* monoclinic β-Ga₂O₃ (C2/m) with 8.33% of the Ga atoms replaced by Y (3.2×10²¹ cm⁻³), dopants: neutral and periodic, site neighbors: 6 O, lattice: undoped r2SCAN, SOC: off: TASK on r2SCAN geometries (remark: not checked against measurements) conduction band velocity normalized to the undoped band's at the level one electron per dopant would reach (corrected for the dopant array's band folding) 0.99, spectral weight of the unfolded conduction band at the hypothetical EF for n = N_dopant 87 %, projection of the conduction band onto Y atoms at the Fermi energy for one electron per dopant atom 1.9 %, contribution of the replaced host atom to the conduction band before doping, at the Fermi level for one electron per dopant 4.1 %
* AlI₃* + CuI* -> AlI₄* + Cu* on Al/Cu-terminated θ CuAl₂ (101): optB88-vdW//rev-vdW-DF2 (remark: this method puts whole depositions too far uphill) reaction energy at infinite separation of the adsorbed species 0.75 eV
* the aqueous cleavage of the Si-O bond of Si(CH2OH)(OH)2-OSiH3 (a cluster model of a low-k film or a silane's monolayer) by water, 3 further explicit waters, in pure water, associative path: r2SCAN-D4/SMD//B3LYP-D4 (remark: this method missed its lab check) Gibbs free energy barrier at 25 °C (largest rise from the reactants or any preceding minimum) 64.7 kJ/mol, log10(k_Eyring/s⁻¹) per bond at 25 °C in pure water 1.5
* orthorhombic ZrSi₂ [Cmcm], vacancy-assisted Bi migration, replacing Si, paired with a vacancy on the Si sublattice, axis lengths c < a < b: r2SCAN meta-GGA (remark: this method missed its lab check) activation energy of diffusion at a fixed vacancy concentration 0.68 eV
* Y₂Si₂O₇ glass, reaction Y-O + NH3 → Y-NH2 + H-O of one molecule with one Y-O bond, at one 2.26 Å bond picked for a low transition state and for a low product, with the attacked Y bonded to 8 O, and the leaving O to 1 Si and 2 Y at angles of 98° and 141° to the bond, before the molecule comes: r2SCAN+rVV10 (remark: a learned potential made the glass) Bader charge on the attacked Y atom 2.32 e, Bader charge of the leaving oxygen -1.56 e
* GaAlAs₂ in the P-4m2 structure with 12.5% Si occupancy of the Al sublattice (1.4×10²¹ cm⁻³), chemically ordered alloy, periodic neutral impurities, r2SCAN lattice of the undoped host: r2SCAN meta-GGA (remark: not checked against measurements) spin–orbit coupling (SOC) contribution to the Fermi level position above the conduction band bottom for rigid-band filling of the pure host to the same electron density -0.001 eV
* gas-phase ion-pair formation e⁻ + Si(NMe2)3(OEt) → Si(NMe2)2(OEt)⁻ + NMe2⁺ (rearranged) + e⁻: ωB97M-V//ωB97X-D3(BJ) (remark: not checked against measurements) minimum energy thermochemically required for the reaction at 0 K 8.88 eV
* silicon nitride wet-etch step in which water, aided by H₃PO₄, cleaves the Si-N bond of the model cluster Si(OH)₃-NHSiF₃ in aqueous solution, microsolvated by 3 extra waters, 1 mol/L etchant, associative route: ωB97M-V/SMD//B3LYP-D4 (remark: this method missed its lab check) ΔG of the reactant complex vs. separated reactants (25 °C) 15.9 kJ/mol, ΔG_TS1 referenced to the separate reactants (Si–O bond making and H transfer, T = 25 °C) 76.1 kJ/mol, ΔG of the first intermediate (adduct) vs. separated reactants at 25 °C 60.0 kJ/mol, G(INT2, adduct) − G(separated reactants) at 25 °C 46.1 kJ/mol, Gibbs free energy change from the separated reactants to the product complex at 25 °C -3.8 kJ/mol
* trigonal Ta₂N [P3̄1m], interstitial S, minimum-energy configuration, S_N plus kicked-out N, S coordination 6 Ta + 1 N, off-lattice host N: r2SCAN meta-GGA Bader charge on S -1.55 e, S Bader volume 14.8 Å³
* non-crystalline In–Ga–Zn oxide with [In]:[Ga]:[Zn] = 5:1:6, O atom (bonded to 2 In and 2 Zn; 3.21 Å from the defect) at an O vacancy (charge 0; the missing O was bonded to 3 In and 1 Zn; nearest metals Zn at 1.6 Å, In at 2.1 Å, In at 2.3 Å, In at 2.8 Å and In at 2.9 Å): r2SCAN meta-GGA (remark: such values missed their lab check; a learned potential made the glass; the sign means little, as η is near 1) nuclear quadrupole coupling constant C_Q of ¹⁷O -2.56 MHz, electric field gradient asymmetry parameter 0.91
* hexagonal HfB₂ [P6/mmm], Pt dopant on a Hf site, Δμi ≤ 0 and vacancy E_f ≥ 0 as the only bounds on the rich limits, no limits from other compounds: RPBE on r2SCAN geometries (remark: not checked against measurements; may not be converged with the cell's size) heat of solution of bulk platinum at the Hf-rich limit 5.33 eV, heat of solution of bulk platinum at the B-rich limit 2.40 eV
* alpha-Al₂O₃ [R3̄c], Ag dopant on an Al site, μ_tot(q = 0) = 2 μB, μ_tot(q = -1) = 1 μB: HSE06 hybrid DFT (0/-) thermodynamic transition level above the valence band edge 2.90 eV, (0/-) thermodynamic transition level below the conduction band edge 5.22 eV
* In₂O₃ in the amorphous phase, In atom (bonded to 7 O; to 6 O without the defect; 2.66 Å from the defect) at interstitial H (charge +1; as a hydroxyl; nearest metals In at 2.4 Å, In at 2.7 Å, In at 2.7 Å, In at 2.8 Å and In at 2.8 Å): HSE06 on r2SCAN geometries (remark: such values missed their lab check, which had only other elements; a learned potential made the glass) ¹¹⁵In quadrupolar coupling constant C_Q 245 MHz
* clean W(110) surface, adsorbed product of the step CCTBA → CO* + C11H10Co2O5* (CCTBA dissociates at its Co-C bond), at a coverage of 0.88/nm²: r2SCAN on r2SCAN+rVV10 geometries (remark: the product may have lower forms) work function Φ of the adsorbate/substrate system 4.65 eV
* Sn-N bond-breaking reaction in wet etching of an oxidized tin nitride surface (modeled as the cluster Sn(OH)₃-NHSn(OH)₃) by aqueous HF₂⁻, 3 extra explicit H2O, [etchant] = 1 M, incoming ligand coordinates to the metal first: ωB97M-V/SMD//B3LYP-D4 (remark: this method missed its lab check; includes the metal's uptake of water; the metal may hold too few waters; forms with a further bridge, which can be much lower, were left out) ZPE-uncorrected electronic energy of TS2 relative to separated reactants, Sn-F forming plus H transfer -193.2 kJ/mol
* monoclinic (P21/c) Hf0.5Zr0.5O2 with Ba on 3.12% of the cation sites and compensating vacancies on 1.56% of the O sites, clamped to the polar phase's (111) plane at +2% biaxial strain, in its own lowest orientation, one quasi-random Zr16Hf15BaO63 cell: HSE06 on r2SCAN+rVV10 geometries (remark: not checked against measurements) highest occupied state relative to that of the polar Pca2_1 film (anion alignment) -0.02 eV, lowest unoccupied level relative to that of the polar Pca21 film, aligned at the anions -0.01 eV